DFT results

compound, case, theory, remark, Hf 4f7/2 CLS relative to the substrate component [eV]
bare monoclinic HfO2(001), "surface Hf atom (bonded to 6 O, and to F of the adsorbate; 1.2 Å below the adsorbate-free surface's top heavy atom) beside reacted XeF2 (split into Xe (on Hf) and 2 × F (on Hf)), coverage 0.95 per nm²", PBEsol ΔSCF on r2SCAN+rVV10 geometries, "its lab check passed, but had no case like this; the surface is metastable, as it has a lower form; other products may be lower; less sure for a transition metal in a compound", -0.01